Crystal, Case, Method, Remark, Result
amorphous In-Ga-Zn oxide (In:Ga:Zn = 2:1:3), "O atom (bonded to 1 In and 3 Zn; 2.47 Å from the defect) at an O vacancy (charge +2; the missing O was bonded to 1 In, 1 Ga and 2 Zn; nearest metals Zn at 2.1 Å, Zn at 2.2 Å, In at 2.4 Å, Ga at 2.5 Å and In at 3.0 Å)", DFT (r2SCAN), "not checked against measurements; a learned potential made the glass; without the cell's charged background, about 0.2 eV higher per unit of positive charge; with the core hole its sign may differ", "initial-state O 1s core-level binding energy shift relative to the O average in the defect-free film 0.55 eV; O 1s binding energy shift in the initial-state approximation, relative to the same atom without the defect 0.56 eV"
the reaction SiClCH3* → SiCH3* + Cl* on Si-terminated hexagonal MoSi2(10-11), -, optB88-vdW//rev-vdW-DF2, the same calculation in rev-vdW-DF2 missed its lab check; the saddle has no imaginary mode on a rigid slab; the surface itself rearranges, "forward barrier E_a,fwd, referenced to the adsorbed reactant 0.16 eV"
the gas-phase dissociative ionization e⁻ + InH3(C2H4) → InH3 + C2H4⁺ + 2 e⁻, -, CCSD(T)//ωB97X-D3(BJ), not checked against measurements, 0 K thermochemical limit for the reaction 10.79 eV
"H atom transfer from adsorbed SiH₃Cl to the Si-terminated CoSi₂(111) surface, leaving SiH₂Cl*", -, harmonic transition-state theory on r²SCAN+rVV10//rev-vdW-DF2, the same calculation in rev-vdW-DF2 missed its lab check on barriers; DFT didn't follow the whole path, "base-10 logarithm of the forward reaction rate constant in s⁻¹ at 200 °C 10.4; base-10 logarithm of the forward reaction rate constant in s⁻¹ at 300 °C 10.8; base-10 logarithm of the forward reaction rate constant in s⁻¹ at 400 °C 11.1; log10 of the reverse rate constant in s⁻¹ at 300 °C, per site at unit coverages 0.4; log10 of the reactive sticking coefficient at 300 °C -1.9"